DFT results

Calculations on acidic Si–O hydrolysis (cluster: Si(OH)F2-OSiH3, model for: SiO2, etchant: aq. H3O⁺) (associative attack at 1 molar etchant, with 4 more water molecules included explicitly) with LC-ωPBE-D3(BJ)/SMD//B3LYP-D4 (remark: this method missed its lab check; in ωB97M-V/SMD it lies below a neighboring minimum, so is no barrier from that side; probably too high, as the hydronium must stay beside the bond) yield a ΔG(separated reactants → TS2) at 25 °C (H transfer) of 48.0 kJ mol⁻¹ and a Gibbs free energy of TS3 (H transfer) relative to the separated reactants at 25 °C of 48.9 kJ mol⁻¹.